Computed values

Formula	Space group	Theory	Result
K₂TiNbO₆	Fm3̄m	HSE12s	average DOS within approximately ±0.2 eV of the Fermi level 0.417 states/eV per atom
Zn₂Cd₃SSe₄	Imm2	WC	conduction-band effective mass 0.07 m_e